Calculated properties

rhombohedral La3Ir7Pd2 [R-3m] was studied in PBEsol+SOC, where its DOS within ~0.4 eV of EF equals 0.848 states/eV per atom.

trigonal BaSrSe2O8 [P-3m1] was studied in LMBJ, where its theoretical energy band gap equals 6.55 eV.

Within GGA-PBEsol, tetragonal Rb2CoF4 [I4/mmm] ([110] axis strained uniaxially by -2%) is found to have an average volume per atom of 16.2 Å3/atom.

Within HSE, monoclinic LiSc2OsO6 [P21/c] ((001) plane strained biaxially by +1%) is found to have a net magnetization of 0.30 μB per atom.

PdCu4Sn [F-43m] was studied in MACE-MPA-0 (machine-learned potential), where its average volume per atom equals 14.1 Å3/atom.

Within r²SCAN, tetragonal Ta2FeSi2 [P4/mbm] is found to have an a of 5.888 Å, a lattice parameter c of 4.066 Å, a crystal density of 11.16 g/cm³, a mean nearest-neighbour (NN) spacing of 2.401 Å, a min. Fe–1NN distance of 2.267 Å and a maximum first-shell bond length around iron of 2.267 Å.

Within r²SCAN, orthorhombic VSnS3Se [Ima2] ((001) plane strained biaxially by +1%) is found to have a DOS within ~0.4 eV of EF of 0.455 states/eV per atom, a DOS spin polarization near EF of 65.24 %, a largest on-site spin moment of 1.267 Bohr magnetons, a ΔE vs. the undeformed cell of 1.082 meV/atom and a mean in-plane stress σ∥ (positive = tensile) of 0.816 GPa.

Sr2CaZr3O9 [Pm] was studied in r2SCAN+D3(BJ) (remark: doubtful), where its harmonic average of the effective mass of holes over crystal directions equals 3.034 m0.

Within MN15-L, trigonal HfPtS3Te [P3m1] (+4.5% uniaxial deformation along [0001], cell otherwise fixed) is found to have an onset energy of strong light absorption (abs. coeff. 10/μm) of 1.529 eV, a reflectance R at λ = 589 nm of 35.12 %, a refractive index at a wavelength of 589 nm of 3.286, a k (589 nm) of 1.374, a refractive index at a wavelength of 193 nm of 2.295 and a k (193 nm) of 1.642.

Within HSE, orthorhombic Ga2CrTeO8 [Cmmm] ((001) plane strained biaxially by -2.4%) is found to have a net magnetization of 0.17 μB per atom.

Within GGA-PBEsol, monoclinic LiLu2NbO6 [P21/c] is found to have a theoretical minimum direct band gap of 3.579 eV.

Hf2WV2Se10 [P-3m1] was studied in LDA (remark: doubtful), where its lowest zone-centre optic mode frequency (negative when imaginary) equals 19.16 cm^-1.

tetragonal ZrNi8 [I4/mmm] was studied in PET-OMat-S (machine-learned potential), where its E_form equals -0.16 eV per atom.

Within PET-OMat-S (machine-learned potential), Na4GaCl5 [C2/m] is found to have an arithmetic mean of the Voigt and Reuss shear moduli of 12.20 GPa, a Hill-averaged Young's modulus of 30.97 GPa, a Poisson's ratio (Hill) of 0.270, a longitudinal sound speed in the polycrystalline material of 4.084 km/s, a transverse acoustic velocity vT in polycrystalline form of 2.294 km/s and a θD from elastic constants of 262.5 K.

Within LDA, C6H14O5 [C2] (at 3 GPa) is found to have a harmonic average of the effective mass of holes over crystal directions of 1.472 m0.

monoclinic Ir3Pt2Ni [C2/m] was studied in OFR2, where its DOS within ~0.2 eV of EF equals 1.362 states/eV per atom.